DFT results

At the sX-LDA level, BiIn4Sb3 [I4mm, tetragonal] (pressure: 0.5 GPa) shows a density of states within about 0.2 eV of the Fermi level of 0.252 states/eV per atom.